Simulation summary

We ran r²SCAN on the lithium thallium vanadium oxide LiTl₂VO₄ (I4̄, No. 82) and found that its theoretical density is 6.94 g/cm3, its energy relative to competing phases is 46 meV/atom and its cohesive energy Ec is 4.65 eV atom⁻¹. We ran r2SCAN+rVV10 on the gadolinium aluminum iodide GdAlI (P3̄m1, No. 164) and found that its magnetic moment is 2.45 μ_B/atom. When the cesium gold selenide CsAu₅Se₃ (P3̄m1, No. 164) is calculated with GGA-PBE, the average volume per atom is 35.5 Å3/atom. When intermetallic Mn₂Ir (Cmcm, No. 63) is calculated with r²SCAN, the heat of formation is -0.41 eV atom⁻¹. We ran vdW-DF3-opt2 on Ca4ScSbSe4 (I4/m) and found that its heat of formation is -1.81 eV atom⁻¹. When the zirconium molybdenum silicide Zr₄MoSi₃ (I4/mcm, No. 140) is calculated with r²SCAN, the modulus of elasticity in shear is 80 GPa and the Young's modulus is 205 GPa. When the barium zirconium tin sulfide BaZr₂SnS₆ (Pmc2₁, No. 26) is calculated with r²SCAN, the heat of formation is -1.70 eV atom⁻¹. When the thallium cadmium platinum sulfide Tl₂Cd₂Pt₃S₆ (R3̄m, No. 166) is calculated with r2SCAN+rVV10, the theoretical density is 8.12 g/cm3, the energy relative to competing phases is 9 meV/atom and the cohesive energy Ec is 3.98 eV atom⁻¹. We ran r²SCAN on the tantalum cobalt silicide Ta₂Co₃Si (P6₃/mmc, No. 194) and found that its theoretical density is 12.55 g/cm3, its energy relative to competing phases is 11 meV/atom, its cohesive energy Ec is 6.19 eV atom⁻¹ and its total DOS at the Fermi energy is 0.92 per eV per atom. We ran r2SCAN+rVV10 on Br₂·H₂O (C2/c, No. 15) and found that its theoretical density is 3.32 g/cm3 and its cohesive energy Ec is 2.68 eV atom⁻¹. When the rubidium vanadium fluoride RbVF₃ (P6₃/mmc, No. 194) is calculated with r2SCAN+U, the theoretical density is 3.89 g/cm3 and the energy relative to competing phases is 89 meV/atom. When the iron chromium fluoride FeCrF₆ (R3̄, No. 148) is calculated with r2SCAN+U, the average volume per atom is 12.0 Å3/atom. We ran HSE on Tl2BaSnSe4 (I-42m) and found that its calculated smallest valence-to-conduction band separation at the same k-point is 1.50 eV. When Na3Pt13B2 (P6/mmm) is calculated with r²SCAN, the average volume per atom is 16.6 Å3/atom. We ran r2SCAN+rVV10 on CoRuP (P-62m) and found that its heat of formation is -0.47 eV atom⁻¹. When 3R-molybdenum ditelluride is calculated with r2SCAN+rVV10, the E_exfol is 21.7 meV/Å^2.